Calculated properties

## Ti4NbGa3 in I4/mcm, (101) facet, 11.2 Å film
SevenNet-l3i5 (machine-learned potential) results
surface energy: 1.6 J/m²

## CsBF4 in Pnma, (001) surface, 11.5 Å film
PBEsol results
surface energy: 0.1 J/m²

## KTiPSe5 in C2/m, (110) facet, 13.5 Å film
r2SCAN results
surface energy: 0.3 J/m²

## YCu4P2 in P4_2/mnm, (001) facet, 5.6 Å film
PBEsol results
surface energy: 1.5 J/m²

## Co2WSi2 in I4/mmm, (100) facet, 7.0 Å film
r2SCAN-L results
remark: doubtful: it includes the strain energy of another functional's geometry
surface energy: 2.2 J/m²

## Li2UN2 in P-3m1, (11-20) facet, 6.9 Å film
LDA results
remark: doubtful: it includes the strain energy of another functional's geometry
surface energy: 1.5 J/m²

## FeRh2In in Fm-3m, (110) surface, 4.4 Å film
r2SCAN+rVV10 results
remark: doubtful: it includes the strain energy of another functional's geometry
surface energy: 1.9 J/m²

## CoPdCuSn in P3m1, (11-20) surface, 7.8 Å film
HSE06 results
remark: doubtful: it includes the strain energy of another functional's geometry
surface energy: -1.1 J/m²

## V8Mo3 in C2/m, (110) facet, 7.9 Å film
HSE06 results
remark: doubtful: it includes the strain energy of another functional's geometry
surface energy: 3.0 J/m²

## Zr2Rh2In in P4/mbm, (100) facet, 7.5 Å film
r2SCAN results
surface energy: 1.8 J/m²

## Mg2PdBi in P4/mmm, (110) surface, 7.0 Å film
r2SCAN results
surface energy: 0.6 J/m²

## FeAs4 in C2/m, (001) surface, 9.3 Å film
optPBE-vdW results
surface energy: 1.2 J/m²

## iridium diphosphide in P2_1/c, (010) facet, 14.5 Å film
r2SCAN results
surface energy: 1.9 J/m²

## Zr2Ni2Sb in P4/mbm, (101) facet, 9.6 Å film
AM05 results
remark: doubtful: it includes the strain energy of another functional's geometry
surface energy: 2.0 J/m²

## SrCaF2 in R-3m, (10-10) surface, 11.8 Å film
HSE06 results
remark: doubtful: it includes the strain energy of another functional's geometry
surface energy: 0.5 J/m²

## BaSrCdPBi in Cmc2_1, (110) facet, 13.3 Å film
r2SCAN results
surface energy: 0.7 J/m²

## La2Y3 in R-3m, (11-20) facet, 3.6 Å film
HSE12 results
remark: doubtful: it includes the strain energy of another functional's geometry
surface energy: 0.9 J/m²

## Rb3HCl2 in P-3m1, (11-20) facet, 9.0 Å film
r2SCAN results
surface energy: 0.2 J/m²

## TaCrAlC in P-6m2, (11-20) facet, 6.0 Å film
r2SCAN results
surface energy: 2.6 J/m²

## VW2Cr3 in P4/mmm, (110) facet, 4.2 Å film
vdW-DF-cx results
remark: doubtful: it includes the strain energy of another functional's geometry
surface energy: 3.7 J/m²

## Mg5Pd4Sn in P4/mmm, (110) facet, 4.4 Å film
SevenNet-l3i5 (machine-learned potential) results
surface energy: 0.8 J/m²

## V6Mo2Mn in C2/m, (010) facet, 4.3 Å film
HSE06 results
remark: doubtful: it includes the strain energy of another functional's geometry
surface energy: 3.0 J/m²

## lanthanum diarsenide in P2_1/c, (001) facet, 20.3 Å film
HSE06 results
surface energy: 1.0 J/m²

## ScCuOS in P4/nmm, (100) surface, 3.6 Å film
r2SCAN results
surface energy: 0.7 J/m²

## CaGa3Al in I4mm, (100) facet, 10.8 Å film
PET-OMat-S (machine-learned potential) results
surface energy: 0.6 J/m²

## Ag5Sn in C2/m, (100) facet, 9.5 Å film
r2SCAN+SOC results
remark: doubtful: it includes the strain energy of another functional's geometry
surface energy: 0.8 J/m²

## ScPdAu4 in C2/m, (010) facet, 17.3 Å film
r2SCAN results
surface energy: 1.2 J/m²

## ordered Sn0.8Ge0.2Te in I4, (100) facet, 14.7 Å film
PET-OMAD-S (machine-learned potential) results
surface energy: 0.3 J/m²

## BeZnS2 in Pmn2_1, (010) facet, 21.7 Å film
r2SCAN results
surface energy: 0.6 J/m²

## Mo3IrPt2 in P2/m, (001) facet, 13.3 Å film
LDA results
remark: doubtful: it includes the strain energy of another functional's geometry
surface energy: 3.0 J/m²

## La2TaN3O in Immm, (100) facet, 7.9 Å film
LDA results
remark: doubtful: it includes the strain energy of another functional's geometry
surface energy: 1.3 J/m²

## MnFe7 in I4/mmm, (100) facet, 5.9 Å film
PBEsol results
remark: doubtful
surface energy: 2.9 J/m²